Simulation summary

crystal	case	method	remark	result
bare Ru(0001)	reaction [C4H10O3P]H* + Hf(NMe2)4 → [C4H10O3P]Hf(NMe2)3* + HNMe2 (Hf(NMe2)4 = tetrakis(dimethylamido)hafnium) at a full inhibitor layer of butylphosphonic acid (bound by BuPO3H2 → PC4H10O3* + ½ H2; 5.7 per nm²), less one molecule per cell,, 1.57 nm² cell	r2SCAN+rVV10	not checked against measurements; a chelated product may be lower; a product has no bond to the surface, and might desorb; the reference layer relaxed to a lower form; the separated products may be too high	reaction energy (from the separated reactants to the separated products) 0.14 eV
the reaction Mo(CH2CHCHCH2)2* + O* → Mo(CH2CHCHCH2)* + CH2CHCH(CH2)O* on Mo(110)	-	optB88-vdW//rev-vdW-DF2	this method puts whole depositions too far uphill	reaction energy (each species adsorbed separately) 1.80 eV